Computed values

| crystal | space group | system | method | remark | defect formation energy [eV] |
|---|---|---|---|---|---|
| Sn4GeSe10 | P-3m1 | neutral lithium in an interstitial position (Li_i), 45-site supercell, all Δμ = 0 relative to the elemental phases | rev-vdW-DF2 | doubtful: it includes the strain energy of another functional's geometry | -1.83 |
| Ti6Ir7Al16 | Fm-3m | neutral aluminum-on-titanium antisite defect (Al_Ti), 29-site supercell, all Δμ = 0 relative to the elemental phases | PET-OMat-S (machine-learned potential) | - | -0.25 |
| TiWB2 | Pmc2_1 | neutral native boron interstitial (B_i), 32-site supercell, all Δμ = 0 relative to the elemental phases | DFT-PBEsol | - | 3.69 |
| Li9NS3 | Pm-3m | neutral helium in an interstitial position (He_i), 52-site supercell, all Δμ = 0 relative to the elemental phases | DFT-HSE06 | doubtful: it includes the strain energy of another functional's geometry | 0.79 |
| Sc4InGaN6 | Pmm2 | neutral Sc vacancy (site 4 of 4), 24-atom cell, from the pure elements | PET-OMat-S (machine-learned potential) | - | 9.01 |
| Zn5Se3Te2 | R3m | neutral Zn vacancy (site 5 of 5), 40-atom cell, from the pure elements | PET-OMat-S (machine-learned potential) | - | 2.21 |
| PtPbAsO6 | P312 | neutral native arsenic interstitial (As_i), 27-site supercell, all Δμ = 0 relative to the elemental phases | MACE-MPA-0 (machine-learned potential) | - | 0.04 |
| Sc2S | P4/nmm | neutral O interstitial, 24-atom cell, S-rich | DFT (LDA) | doubtful: it includes the strain energy of another functional's geometry | -6.25 |
| La2Ni3AuAs4 | P-4m2 | neutral lanthanum vacancy defect (v_La), 30-site supercell, all Δμ = 0 relative to the elemental phases | DFT-r2SCAN | - | 4.41 |
| Ba2BiTaO6 | R-3 | neutral tantalum-on-barium antisite defect (Ta_Ba), 40-site supercell, all Δμ = 0 relative to the elemental phases | DFT-PBEsol | doubtful | 4.73 |
| La2Ir3RhGe4 | P-4m2 | neutral rhodium-on-germanium antisite defect (Rh_Ge) (site 1 of 3), 30-site supercell, all Δμ = 0 relative to the elemental phases | SevenNet-l3i5 (machine-learned potential) | - | 0.87 |
| AgCu5 | P4/mmm | neutral copper-on-silver antisite defect (Cu_Ag), Ag-rich case, periodic cell with 54 atoms | r²SCAN+D4 | - | -0.27 |
| Cs5CuO2Te | P4/mmm | neutral O vacancy, 36-atom cell, from the pure elements | MACE-MPA-0+D3(BJ) (machine-learned potential) | - | 4.42 |
| Y2Ir4RhB4 | Fmmm | neutral Y vacancy, 33-atom cell, from the pure elements | DFT-HSE06 | doubtful: it includes the strain energy of another functional's geometry | 3.37 |
| half-Heusler NiMnSb | F-43m | neutral Sb vacancy, 24-atom cell, from the pure elements | PET-OMat-S (machine-learned potential) | - | 3.69 |
| HfTiCo2Cu2Al2 | P-4m2 | neutral aluminum vacancy defect (v_Al) (8-fold site), 32-site supercell, all Δμ = 0 relative to the elemental phases | r²SCAN+SOC | - | 3.49 |